Computed values

At the DFT-r2SCAN level, Ca₅Mg₃ (space group No. 140) shows a ⟨q_Bader⟩(Ca) of 1.15 e and a ⟨q_Bader⟩(Mg) of -1.92 e.